Calculated properties

Task: estimate the rev-vdW-DF2 result for an ordered monolayer of the carboxylic acid C13H26O2 (R-COOH → RCOO* + H*, R = dodecyl, H* on a surface anion) on bare (100) surface of MgO (3.25 molecules per nm², 2 per cell) (remark: this kind of calculation missed its lab check; such changes were mostly too negative).
Answer: WF shift vs. uncoated substrate (flat-band vacuum-level step) 0.77 eV

Q: What does r²SCAN molecular dynamics give for one impact of a neutral 50 eV Ar atom on Si3N4 (amorphous, rearranged, with NH2 and NH) (incident along the normal, on a line that passes 1.32 Å from N 3.1 Å below the top and 1.86 Å from N 2.8 Å below the top, slab at 0 K) (remark: not checked against measurements; the slab is thin for this impact; one trajectory, not a mean; a learned potential made the glass)?
A: The outgoing kinetic energy of the scattered argon projectile is 1.72 eV, the Ar energy retention on reflection is 3.4 %, the θ_f (scattered Ar, from normal) is 25 ° and the angle between the incident and final velocities of the scattered Ar is 155 °.

Task: estimate the rev-vdW-DF2 on r²SCAN+rVV10 geometries result for the reaction Mg-O + HF → Mg-F + H-O of one molecule with one Mg-O bond in non-crystalline MgAl2O4 (at one 1.96 Å bond picked for a low transition state, with the attacked Mg bonded to 5 O, and the leaving O to 2 Al and 1 Mg at angles of 109° and 133° to the bond) (remark: barely checked against measurements; a learned potential made the glass; other bonds change too; probably about 0.2 eV too low, to judge by coupled cluster on molecules; the search is unsure in glasses with a metal; the attacked bond doesn't fully break).
Answer: E(TS) − E(free molecule) − E(empty glass) -0.27 eV

Task: estimate the LAK on r²SCAN geometries result for an In atom (bonded to 6 O at 2.09 to 2.30 Å) in In-Ga-O in the amorphous phase (In:Ga at. ratio 1:2) (defect-free, quenched sample 6) (remark: such values missed their lab check, which had only other elements; a learned potential made the glass).
Answer: nuclear quadrupole interaction constant C_Q(¹¹⁵In) 108 MHz

Task: estimate the rev-vdW-DF2 result for an ordered monolayer of the carboxylic acid C7H6O2 (R-COOH → RCOO* + ½ H2, R = phenyl) on bare Pd(111) (5.09 molecules per nm², 2 per cell) (remark: r2SCAN+rVV10's magnetism here may be an artefact; without spin, though the layer may be magnetic).
Answer: mean number of adsorbate–substrate bonds 2 per molecule and mean bond length between adsorbate O and surface Pd 2.09 Å

Task: estimate the LAK on r²SCAN geometries result for a Zn atom (bonded to 5 O; 3.99 Å from the defect) at an O vacancy (charge +2; the missing O was bonded to 2 Ga and 2 Zn; nearest metals Ga at 2.1 Å, Zn at 2.2 Å, Zn at 2.3 Å, Ga at 2.4 Å and In at 3.4 Å) in a-InGaZnO4 cooled at a rate of 3 × 10¹² K/s (remark: such values missed their lab check; a learned potential made the glass).
Answer: ⁶⁷Zn quadrupole coupling constant (C_Q) -22.1 MHz

Q: What does RPBE on r²SCAN+rVV10 geometries give for Cs adatom on free-standing 1H-MoSe2 monolayer with a MoSe_3 vacancy cut from the upper face, one Mo removed with three of its Se neighbours (remark: not checked against measurements)?
A: The activation energy for passing through the sheet from above, starting from the landing site is 4.23 eV and the through-layer migration barrier for an atom landing on the lower face, relative to its landing site is 4.05 eV.

Task: estimate the r²SCAN+rVV10//rev-vdW-DF2 result for the sublimation 1/2 Al2(CH2SiMe3)4(dmae)2(s) → AlC12H32NOSi2(g) (CH2SiMe3 has SMILES C[Si](C)(C)[CH2-]) (molecular crystal, space group C2/c, 2 formula units per primitive cell, hypothetical packing copied from the In analogue) (remark: the same calculation in rev-vdW-DF2 missed its lab check on differences between like compounds).
Answer: ΔE_sub (static, no vibrations) 152.4 kJ/mol and ΔH_subl at 298 K (est., static energy less 2RT) 147.5 kJ/mol

Task: estimate the RPBE//rev-vdW-DF2 result for H2* + Cl* → HCl* + H* on Al/Co-terminated CoAl(110) with a Cl precoverage of 7.7 per nm² (0.91 nm² cell) (remark: it may split as it lands; DFT didn't follow the whole path).
Answer: ΔE‡ from the separately adsorbed reactants 0.93 eV

Q: What does HSE06 give for a V_O defect in the vicinity of the interface between Al2O3 and the In-terminated (001) surface of InAs (1.8 Å into the amorphous Al2O3 from interface 2, the lower cation-terminated (001) face of InAs against Al2O3, at a site bonded to 3 Al) (remark: one site in one model; one charge is only metastable; the defect moves or rebonds away from this site; not converged with the cell's size; a lower structure may be missing; this method missed its lab check; includes rebonding)?
A: The configuration coordinate displacement ΔQ for the +2/0 transition is 19.6 amu^½ Å.

Q: What does HSE06 + one-dimensional multiphonon theory give for N(i) in wurtzite AlN (net spin 2 μB at charge +1 and 1 μB at charge 0) (remark: from an extrapolated curve; other routes probably dominate; such values missed their lab check badly, and real capture can be far faster)?
A: The electron-capture cross section of the +1 charge state at 300 K, direct multiphonon process is 1.1e-22 cm², the electron-capture cross section of the +1 charge state at 150 K, direct multiphonon process is 2.9e-23 cm², the electron-capture cross section of the +1 charge state at 450 K, direct multiphonon process is 9.6e-22 cm², the direct multiphonon rate coefficient for electron capture at T = 300 K into the defect with initial charge q = +1 is 2.4e-15 cm³/s and the local Arrhenius activation energy of the electron-capture cross-section σ_n at about 300 K, trap charge +1 before capture is 0.10 eV.

Task: estimate the r²SCAN on r²SCAN+rVV10 geometries result for a surface O atom (bonded to H and 2 La, and to Zn of the adsorbate; level with the adsorbate-free surface's top heavy atom; one of 3 alike) beside the adsorbed product of the step O-H* + ZnEt2 → O-ZnEt* + C2H6 on hydroxylated (0001) slab of hexagonal La2O3 (OH coverage: 10.0 nm⁻²) (coverage 0.83 per nm²) (remark: one of several forms of this termination; the surface is metastable, as it has a lower form; the product may have lower forms).
Answer: O Bader charge (ground state) -1.33 e and difference between the highest and lowest initial-state O 1s shifts of like atoms 0.27 eV